Computed values

Zr2Al3C4 [P63/mmc, hexagonal] by r2SCAN -> ratio of the density of states at the Fermi level to its mean on the fuller side 0.698, mean density of states on the fuller side 0.15 per eV per atom
Zr3NbC4 [R-3m] by r2SCAN -> ratio of the density of states at the Fermi level to its mean on the fuller side 0.914, mean density of states on the fuller side 0.28 per eV per atom
rocksalt zirconium carbide by r2SCAN -> ratio of the density of states at the Fermi level to its mean on the fuller side 0.5, mean density of states on the fuller side 0.26 per eV per atom